rev-vdW-DF2 gives KAu (space group Fm$\bar{3}$m) a calculated density of 5.29 g/cc.
r²SCAN gives Li$_{2}$AgBiO$_{4}$ (space group C2/m) a calculated density of 6.00 g/cc, an E$_{hull}$ (compound itself excluded from the hull) of 106 meV per atom and a cohesive energy E$_{c}$ of 3.64 eV per atom.
r²SCAN predicts that Hf$_{3}$Ta$_{2}$N$_{4}$ (space group R$\bar{3}$m) (spin-paired calculation) has a calculated density of 14.42 g/cc, a cohesive energy E$_{c}$ of 7.55 eV per atom and a D(E$_{F}$) of 0.24 per eV per atom.
r²SCAN predicts that tetragonal Na$_{3}$PS$_{4}$ (space group P$\bar{4}$2$_{1}$c) has a calculated density of 2.22 g/cc, an E$_{hull}$ (compound itself excluded from the hull) of -46 meV per atom and a cohesive energy E$_{c}$ of 3.36 eV per atom. Experimentally, Na3PS4 (cubic, I-43m) has a density of 2.2 g/cm³ (approximate value).
r²SCAN predicts that FeNi4Al3 (space group Im-3m) has a calculated density of 6.62 g/cc, a cohesive energy E$_{c}$ of 4.77 eV per atom and a D(E$_{F}$) of 0.447 per eV per atom.
r²SCAN gives RbBiF$_{6}$ (space group P4$_{3}$) a calculated density of 4.59 g/cc, an E$_{hull}$ (compound itself excluded from the hull) of 13 meV per atom and a cohesive energy E$_{c}$ of 3.42 eV per atom.
r2SCAN+U+rVV10 gives NaMnO2 (space group Pnnm) a calculated density of 4.13 g/cc. In the lab, NaMnO2 (β, Pmmn) shows a density of 4.2 g/cm³.
r2SCAN+rVV10 predicts that NaInS$_{2}$ (space group Cm) has a calculated density of 4.07 g/cc, an E$_{hull}$ (compound itself excluded from the hull) of 50 meV per atom and a cohesive energy E$_{c}$ of 3.55 eV per atom.
r²SCAN gives K$_{2}$InGaTe$_{4}$ (space group I$\bar{4}$) a calculated density of 4.16 g/cc, an E$_{hull}$ (compound itself excluded from the hull) of 45 meV per atom and a cohesive energy E$_{c}$ of 2.83 eV per atom.
r²SCAN gives Er6Y2Se7 (space group Fm-3m) a calculated density of 7.95 g/cc, an E$_{hull}$ (compound itself excluded from the hull) of 23 meV per atom and a D(E$_{F}$) of 0.70 per eV per atom.
r²SCAN gives Na3MgMnO5 (space group Cm) a calculated density of 3.48 g/cc, an E$_{hull}$ (compound itself excluded from the hull) of 212 meV per atom and a cohesive energy E$_{c}$ of 4.10 eV per atom.
rev-vdW-DF2 gives MgTe2 (space group P-421m) a calculated density of 4.90 g/cc and an E$_{hull}$ (compound itself excluded from the hull) of 131 meV per atom.
r²SCAN predicts that VGa (space group Pmma) has a calculated density of 6.95 g/cc, an E$_{hull}$ (compound itself excluded from the hull) of 59 meV per atom, a cohesive energy E$_{c}$ of 4.00 eV per atom and a D(E$_{F}$) of 0.66 per eV per atom.
r²SCAN gives NaInGe$_{2}$O$_{6}$ (space group C2/c) a calculated density of 5.01 g/cc, an E$_{hull}$ (compound itself excluded from the hull) of -18 meV per atom and a cohesive energy E$_{c}$ of 4.74 eV per atom.
r2SCAN+U gives beta-Fe$_{2}$O(PO$_{4}$) a calculated density of 4.11 g/cc. As measured, Fe2O(PO4) (Pnma) has a density of 4.18 g/cm³ (single crystal, direct density measurement).
r2SCAN+U predicts that Mn$_{2}$O(CO$_{3}$) (space group Cc) has a calculated density of 3.65 g/cc and an E$_{hull}$ (compound itself excluded from the hull) of 103 meV per atom.